First-principles data

Within MACE-MPA-0 (machine-learned potential), Fe incorporated on the Ti sublattice in HfTiInN in P3̄m1 (1 out of 8) is found to have a substitution energy of 2.65 eV.